Computed values

r2SCAN gives Ti3Rh2Zn [P4/mmm] a n(Ti 3d) per atom summed over filled states of 2.9, an E_F-referenced center of mass of the occupied Ti 3d partial DOS of -2.35 eV, a n(Rh 4d) per atom summed over filled states of 8.3, an E_F-referenced center of mass of the occupied Rh 4d partial DOS of -3.58 eV, a n(Zn 3d) per atom summed over filled states of 9.9 and an E_F-referenced center of mass of the occupied Zn 3d partial DOS of -7.53 eV.